First-principles data

According to DFT (r2SCAN), MgHf4In5 [P4/mmm] has a plasma frequency ω<sub>p</sub> of 4.31 eV, an RMS Fermi velocity of 5.72 ×10⁵ m/s, a ρ·λ of 16.3 ×10⁻¹⁶ Ω m², a min. plasma freq. of 2.83 eV, an ω<sub>p</sub>,max of 4.88 eV and a resistivity scaling figure of merit ρλ for the best axis of 12.9 ×10⁻¹⁶ Ω m².